Calculated properties

When Mg4PtCu in I422 is calculated with r2SCAN meta-GGA, the energy of formation is -0.43 eV per atom.